DFT results

| Crystal | Symmetry | Case | Theory | Energy given off on taking up solid Ag [eV per Ag atom] | First-step mass gain due to Ag uptake [%] | Energy liberated on incorporation of O₂ [eV per molecule] | O₂ mass uptake (step 1) [%] |
|---|---|---|---|---|---|---|---|
| Sc₃WRe₅ | #166 | species: Ag O2 | r2SCAN | 0.41 | 4.3 | 12.70 | 1.0 |